Computed values

Compound & Symmetry & expt. & Theory & Result \\
\hline
KLi2PS4 & I-42m & - & r2SCAN+rVV10 & calculated density 2.10 g/cm^3; decomposition energy ΔE$_d$ (compound minus competing phases) -23 meV atom⁻¹; cohesive energy 3.63 eV/atom \\
RbPbVO$_4$ & P2$_1$/m, #11 & - & DFT (r2SCAN) & calculated density 4.65 g/cm^3; decomposition energy ΔE$_d$ (compound minus competing phases) 18 meV atom⁻¹; cohesive energy 4.98 eV/atom \\
BaTiFeAs$_2$ & I$\bar{4}$m2, #119 & - & DFT (r2SCAN) & calculated density 5.81 g/cm^3; decomposition energy ΔE$_d$ (compound minus competing phases) 7 meV atom⁻¹; cohesive energy 4.38 eV/atom; DOS at E$_F$ 0.35 per eV per atom \\
FeMoF$_6$ & R$\bar{3}$, #148 & - & r2SCAN+U & calculated density 4.16 g/cm^3; decomposition energy ΔE$_d$ (compound minus competing phases) -7 meV atom⁻¹ \\
KAg$_3$S$_2$ & C2/m, #12 & - & DFT (r2SCAN) & calculated density 5.30 g/cm^3; decomposition energy ΔE$_d$ (compound minus competing phases) 20 meV atom⁻¹; cohesive energy 3.05 eV/atom \\
BaLaZnRuO6 & P1 & - & DFT (r2SCAN) & calculated density 6.99 g/cm^3; decomposition energy ΔE$_d$ (compound minus competing phases) 20 meV atom⁻¹; cohesive energy 5.43 eV/atom \\
ZnTi₂B₂ & Pmmm & - & DFT (r2SCAN) & calculated density 5.42 g/cm^3; decomposition energy ΔE$_d$ (compound minus competing phases) 20 meV atom⁻¹; cohesive energy 5.41 eV/atom; DOS at E$_F$ 0.21 per eV per atom \\
barium azide (Ba(N$_3$)$_2$) & I422, #97 & Ba(N3)2 (P21/m): density 3.22 g/cm³ & DFT (r2SCAN) & calculated density 3.06 g/cm^3; decomposition energy ΔE$_d$ (compound minus competing phases) 76 meV atom⁻¹; cohesive energy 4.61 eV/atom \\
PbSnAsS & P4/nmm, #129 & - & DFT (r2SCAN) & calculated density 6.86 g/cm^3; decomposition energy ΔE$_d$ (compound minus competing phases) 63 meV atom⁻¹; cohesive energy 3.28 eV/atom; DOS at E$_F$ 0.18 per eV per atom \\
MnRh$_2$Be & P4/mmm, #123 & - & DFT-PBE & calculated density 9.26 g/cm^3; decomposition energy ΔE$_d$ (compound minus competing phases) 12 meV atom⁻¹; cohesive energy 5.19 eV/atom; DOS at E$_F$ 0.85 per eV per atom \\
Li$_2$CdPb & R$\bar{3}$m, #166 & - & DFT (r2SCAN) & calculated density 6.97 g/cm^3; cohesive energy 2.04 eV/atom; DOS at E$_F$ 0.28 per eV per atom \\
K$_2$Ni$_5$P$_5$ & I4/m, #87 & - & r2SCAN+rVV10 & calculated density 3.88 g/cm^3; decomposition energy ΔE$_d$ (compound minus competing phases) 81 meV atom⁻¹; cohesive energy 4.16 eV/atom; DOS at E$_F$ 0.49 per eV per atom \\
Na2Mn(SO4)F2 & C2/c & - & DFT (r2SCAN) & calculated density 3.17 g/cm^3; decomposition energy ΔE$_d$ (compound minus competing phases) 23 meV atom⁻¹; cohesive energy 4.37 eV/atom \\
ZrIrGa & Pnma, #62 & - & DFT-PBE & calculated density 11.15 g/cm^3; cohesive energy 6.20 eV/atom; DOS at E$_F$ 0.53 per eV per atom \\
RuOsAs$_4$ & P2/m, #10 & - & DFT (r2SCAN) & calculated density 9.64 g/cm^3; decomposition energy ΔE$_d$ (compound minus competing phases) -2 meV atom⁻¹; cohesive energy 4.68 eV/atom \\
LuRuO4 & P21212 & - & DFT (r2SCAN) & calculated density 7.87 g/cm^3; decomposition energy ΔE$_d$ (compound minus competing phases) 97 meV atom⁻¹; cohesive energy 5.84 eV/atom \\
NiAs-type TiTe & P63/mmc & - & DFT (r2SCAN) & calculated density 6.82 g/cm^3; decomposition energy ΔE$_d$ (compound minus competing phases) 132 meV atom⁻¹; cohesive energy 4.16 eV/atom; DOS at E$_F$ 0.75 per eV per atom \\
MnTa2O6 & Pbcn & density 8.02 g/cm³ (columbite, X-ray density) & r2SCAN+U & calculated density 8.00 g/cm^3; decomposition energy ΔE$_d$ (compound minus competing phases) -46 meV atom⁻¹ \\
RbMgPt4 & Cmmm & - & DFT (r2SCAN) & calculated density 12.16 g/cm^3; DOS at E$_F$ 0.48 per eV per atom \\
Na$_3$LuBr$_6$ & P2$_1$/c, #14 & - & r2SCAN+rVV10 & calculated density 4.28 g/cm^3; decomposition energy ΔE$_d$ (compound minus competing phases) 8 meV atom⁻¹; cohesive energy 3.58 eV/atom \\
CsRu$_2$P$_2$ & I4/mmm, #139 & - & r2SCAN+rVV10 & calculated density 5.87 g/cm^3; decomposition energy ΔE$_d$ (compound minus competing phases) -81 meV atom⁻¹; cohesive energy 4.98 eV/atom; DOS at E$_F$ 0.47 per eV per atom \\
Li4UO5 & I4/m & - & DFT (r2SCAN) & calculated density 5.78 g/cm^3; decomposition energy ΔE$_d$ (compound minus competing phases) -21 meV atom⁻¹; cohesive energy 5.31 eV/atom \\
Na$_2$CrMoO$_4$ & P2/m, #10 & - & r2SCAN+U & calculated density 4.89 g/cm^3; decomposition energy ΔE$_d$ (compound minus competing phases) 12 meV atom⁻¹ \\
CoSbTe & Pmn2$_1$, #31 & CoSbTe (marcasite type, Pnnm): density 8.11 g/cm³ (298 K, X-ray density) & DFT (r2SCAN) & calculated density 8.16 g/cm^3; decomposition energy ΔE$_d$ (compound minus competing phases) -21 meV atom⁻¹; cohesive energy 3.36 eV/atom; DOS at E$_F$ 0.23 per eV per atom \\